Simulation summary

Crystal; Symmetry; Method; ΔHf [eV atom⁻¹]
C₂₀H₁₀Cl₆O₂; P-1, no. 2; r2SCAN+rVV10; -0.08
Y3Mg2TiS8; R-3m; r2SCAN; -2.02
Ba₃Fe₂InO₈; P-3m1, no. 164; r2SCAN+U; -2.27
Y₄Al₂S; C2/m, no. 12; r2SCAN; -0.92
Ca₂Tc₂CP₂; C2/m, no. 12; r2SCAN; -0.83
CaZn₅Ga₇; Imm2, no. 44; r2SCAN; -0.07
Gd₃Ru₄Ge₁₃; Pm-3n, no. 223; r2SCAN; -0.41
Y₄RhGa; C2/c, no. 15; r2SCAN; -0.55
Ba₂GaZrSe₅; Cmc2₁, no. 36; r2SCAN+rVV10; -1.71
Rb₂NdYSe₄; P2/m, no. 10; r2SCAN+rVV10; -2.03
Ba3SrBe2O6; P-3m1; r2SCAN; -2.81
Ca2Ga2O2Se3; P-3m1; r2SCAN+rVV10; -1.89
CuZnAuO₄; Imma, no. 74; r2SCAN+U; -0.70
C₁₄H₁₂Cl₆Si₂; P-1, no. 2; r2SCAN+rVV10; -0.34
TlCrO₄F; C2/m, no. 12; r2SCAN; -1.53
HfTiCuZn; F-43m; r2SCAN; -0.15